According to ωB97M-V//r2SCAN+rVV10 with a CCSD(T) cluster correction, the etch step (*N)2(*NH)Si(NH2) + HF(g) → (*N)2SiF(NH2)···*NH2 (HF adding across the Si-N back bond (to *NH)) on beta-Si3N4 (0001) surface bearing 6.0 NH2 and 6.0 NH per nm² (lateral cell area of 1.50 nm²) (remark: r2SCAN+rVV10 missed its lab check on barriers; a higher saddle may lie on the way; the saddle covers only part of the step) has an intrinsic activation energy (relative to the adsorbed reactant) of 1.36 eV, a ΔETS (relative to the separated reactants) of 0.73 eV and a transition-state energy relative to the final state, ETS − EFS of 0.35 eV.
At the DD-r2SCAN level, the oxygen–silicon complex (O_i–Si_Al) in corundum (alumina) (ground-state structure at each charge state q) (remark: not checked against measurements) shows a relaxation volume ΔV_rel of the -1 charge state, Fermi energy at the valence band edge of 7.2 Å³, a relaxation volume in charge state -1 with the Fermi level at the conduction band minimum of -0.8 Å³, a dΔE_f/dε for (001) in-plane biaxial strain (positive in tension), q = -1, εF = 0 at the VBM of -370 meV/%, a strain derivative of the defect formation energy for uniaxial stress along [100] (tensile strain positive), charge state -1, EF at the VBM, minimum over defect orientations of -153 meV/% and an upper limit over orientations of the formation energy vs. tensile strain slope, uniaxial stress along [100], charge -1, Fermi energy at the valence band edge of -101 meV/%.
According to r2SCAN+rVV10, substitutional Mo at one Se site next to a vacant Se site in the same Se plane of freestanding single-layer 2H-MoSe2 has a q at EF = E_VBM + Eg/2 of 0.00 e.
At the rev-vdW-DF2 level, the band of the O-H stretch of weakly hydrogen-bonded OH bonded to Si (one mode per cell) at the reacting site after the step O-HfCl3* + H2S → O-HfCl2(SH)* + HCl (earlier: HfCl4 binds at O-H and loses Cl as HCl) on α-cristobalite SiO2(101) slab bearing 4.9 single silanols (≡Si-OH) per square nanometer of surface (lateral cell size 1.6 nm²) (remark: not checked against measurements; the product may have lower forms) shows an infrared band strength per cell for out-of-plane polarisation of 230 km/mol.
At the ωB97X-D3(BJ) level, gaseous Mo(NtBu)2(NMe2)⁺ (singlet, cation of: bis(tert-butylimido)(dimethylamido)molybdenum) shows a shortest centre–ligand Mo–N bond distance of 1.708 Å, a longest Mo(center)–N(ligand) distance of 1.903 Å, a smallest N–Mo–N valence angle of 105 ° and a max. bond angle N-Mo-N of 111 °.
At the GGA-PBEsol level, perovskite LaLuO3 ((001) film at -2% biaxial strain, space group P21/m) (remark: not checked against measurements) shows a strain energy referenced to the fully relaxed, stress-free cell of 50.1 meV per formula unit and a mean in-plane stress (positive for tension) of -5.7 GPa.
According to ωB97M-V/C-PCM//B3LYP-D4, Si–C scission (cluster: SiF3-CH3, model for: low-k OSG, etchant: aq. HF2⁻) (no further explicit waters, etchant at 1 mol/L, associative path) (remark: this method missed its lab check; the change with temperature is unreliable; with so few waters the separated reactants lie too high, so the etchant seems too reactive) has a log10 of the per-bond transition state theory rate in s⁻¹ at 80 °C in 1 M etchant of -4.7.
At the r2SCAN-D4//ωB97X-D3(BJ) level, the gas-phase reaction e + SnF2Cl2 → SnF2Cl + Cl⁺ + 2e (remark: not checked against measurements) shows a thermochemical reaction threshold ΔE(0 K) of 16.52 eV.
According to ωB97M-V//ωB97X-D3(BJ), gaseous GaH2(NCMe) (name: (acetonitrile)dihydridogallium) (remark: not checked against measurements) has an adiabatic ionization energy (AIE) of 5.27 eV.
At the r²SCAN level, an O atom (bonded to 2 In, 1 Ga and 1 Zn; 3.63 Å from the defect) at an O vacancy (charge +2; the missing O was bonded to 3 In and 1 Zn; nearest metals In at 2.2 Å, In at 2.4 Å, Zn at 2.5 Å, In at 2.5 Å and Zn at 3.1 Å) in amorphous InGaZnO4 (a-InGaZnO4) (remark: such values missed their lab check; a learned potential made the glass) shows a ¹⁷O quadrupole coupling C_Q (eQV_zz/h) of -2.91 MHz and an electric field gradient asymmetry parameter of 0.84.
According to r2SCAN+rVV10//rev-vdW-DF2, Si-terminated PtSi(011) slab (axes b < a < c) carrying adsorbed PH3 (remark: the same calculation in rev-vdW-DF2 missed its lab check) has an adsorption energy, with more negative values meaning stronger binding of -1.00 eV.
According to B3LYP-D4/C-PCM, the second intermediate (Int2) for OH⁻ attack on SiH2(OH)-SnH3 (a cluster representing SiGeSn) leading to Si–Sn bond rupture in water (3 further explicit waters, etchant at 1 mol/L, associative path; at this point: with the bond broken and a new group on the center) has a r(Si–Sn_leaving) of 5.174 Å.
At the HSE level, near-interfacial O_i defect in an a-Al2O3/a-InGa3Zn2O8 stack (1.2 Å into the amorphous Al2O3 from interface 2, bonded to 1 Ga + 1 O + 1 Zn at charge +2, bonded to 2 Al + 1 Zn at charge -2) (remark: one site in one model; the glass itself may hold the carrier; not converged with the cell's size; its depth differs with its charge; this method missed its lab check; includes rebonding) shows a vertical charge transition level above the VBM of amorphous InGa3Zn2O8 (charge +1 → 0) of 3.20 eV, a Franck-Condon shift in the final state of the +1 → 0 charge transition of 2.68 eV and a mass-weighted structural difference between the equilibrium geometries in charge states +1 and 0 of 21.9 amu^½ Å.
According to ωB97M(2)//PBE0-D3(BJ), the gas-phase reaction Hf(vinyl)Cl3 → HfHCl3 + C2H2 (remark: not checked against measurements) has a ΔH_rxn at 298 K of 190.3 kJ/mol.
At the transition-state theory on r2SCAN+rVV10 level, a lone Cu adatom on an Ni-doped Cu(100) surface (1/4 of top-layer sites substituted) (remark: not checked against measurements; the added element's arrangement is assumed; the prefactor is assumed, and may be tenfold off) shows an adatom-surface atom exchange rate per path at 25 °C of 0.0070 s⁻¹, an adatom-surface atom exchange rate per path at 100 °C of 6.4 s⁻¹, an adatom-surface atom exchange rate per path at 250 °C of 15000 s⁻¹ and an adatom-surface atom exchange rate per path at 400 °C of 1.1e+06 s⁻¹.
According to scalar-relativistic PBE0, a free pair of neutral boron and bismuth atoms (pair energy minus the sum of the isolated-atom energies, lowest state found) (remark: not checked against measurements; lacks spin-orbit coupling, which matters here) has a pair potential V(r) at r = 1.4 Å of 8.605 eV, a pair potential V(r) at r = 1.5 Å of 4.506 eV, a pair potential V(r) at r = 1.6 Å of 1.837 eV, a pair potential V(r) at r = 1.8 Å of -0.861 eV and a pair potential V(r) at r = 2 Å of -2.055 eV.